Compound  System  Theory  Remark  Result
undercoordinated Si site (three O neighbors, one dangling bond) to which F has been added near the boundary between SiO2 and the polar planes of 4H-SiC  4.6 Å into a-SiO2 from interface 1, SiO2/4H-SiC(0001) (Si face)  DFT (r2SCAN)  one site in one model; shallow levels aren't counted; a lower structure may be missing  stable charge across the gap of 4H-SiC 0.00 e
gaseous SiCl2(NEtMe)  name: dichloro(ethylmethylamido)silicon  CCSD(T)//ωB97X-D3(BJ)  not checked against measurements  vertical ionization energy 7.59 eV; adiabatic ionization energy 6.54 eV; vertical electron affinity 1.17 eV; adiabatic electron affinity 2.30 eV; anion vertical detachment energy 3.30 eV